Compound & Space group & Case & Functional & Remark & Substitution energy [eV] \\
\hline
cadmium manganese sulfide (Cd$_2$MnS$_3$) & P3m1 & Se$_\text{S}$ center (next to 3 Cd and 1 Mn), 1 of 12 replaced & MACE-MPA-0 (machine-learned potential) & not the ground state & 0.17 \\
niobium aluminum nitride (Nb$_2$AlN$_3$) & C2/m & S$_\text{N}$ center (next to 3 Al and 3 Nb), 1 of 18 replaced & r2SCAN meta-GGA & doubtful: it includes the strain energy of another functional's geometry & 2.34 \\
magnesium palladium phosphide (MgPd$_5$P) & P4/mmm & Li$_\text{Mg}$ center, 1 of 4 replaced & PET-OMat-S (machine-learned potential) & - & 1.00 \\
titanium molybdenum nitride (TiMo$_3$N$_4$) & P$\bar{6}$m2 & Sb$_\text{Mo}$ center (site 2 of 2), 1 of 12 replaced & r2SCAN meta-GGA & - & 4.95 \\
titanium tungsten nitride (TiWN$_2$) & P$\bar{6}$m2 & Mn$_\text{W}$ center, 1 of 9 replaced & GGA-PBEsol & - & 1.08 \\
WTiSe$_2$Te$_2$ & P$\bar{6}$m2 & I$_\text{Te}$ center, 1 of 8 replaced & optB88-vdW & doubtful: it includes the strain energy of another functional's geometry & -0.01 \\
luzonite-type Ga$_{0.75}$In$_{0.25}$P & - & Zn$_\text{Ga}$ center, 1 of 12 replaced & PBE+D4 & doubtful: it includes the strain energy of another functional's geometry & 0.80 \\
magnesium germanide (Mg$_5$Ge) & R32 & Cd$_\text{Mg}$ center (next to 3 Ge and 9 Mg), 1 of 20 replaced & PET-OMAD-S (machine-learned potential) & - & -0.12 \\
ZnTe (zinc telluride) & F$\bar{4}$3m & Sb$_\text{Te}$ center, 1 of 16 replaced & DFT-LDA & doubtful & 1.36 \\
ordered GaP$_{0.4}$As$_{0.6}$ & R3m & N$_\text{P}$ center (site 2 of 2), 1 of 8 replaced & r²SCAN+D4+SOC & doubtful: it includes the strain energy of another functional's geometry & 1.46 \\
BaCuRuAs2 & I-4m2 & Ca substituting for Ba, 1 in 5 & GGA-PBE & - & 0.59 \\
B11 ZrAg & - & Pd$_\text{Ag}$ center, 1 of 16 replaced & r2SCAN meta-GGA & - & -1.13 \\
Ga$_2$AlP$_2$Sb & P3m1 & S$_\text{P}$ center (next to 1 Al and 3 Ga), 1 of 8 replaced & r2SCAN meta-GGA & doubtful: it includes the strain energy of another functional's geometry & 0.32 \\
ordered GaAs$_{0.5}$Sb$_{0.5}$ & P3m1 & Se$_\text{As}$ center (site 3 of 3), 1 of 9 replaced & DFT-LDA & doubtful: it includes the strain energy of another functional's geometry & 0.06 \\
ordered NiZnSb$_{0.5}$As$_{0.5}$ & P4mm & P$_\text{As}$ center, 1 of 4 replaced & GGA-PBEsol & - & -0.07 \\
TiTaCN & R3m & substitutional vanadium on the Ti site, 1 of 13 replaced & PET-OMAD-S (machine-learned potential) & - & 1.41 \\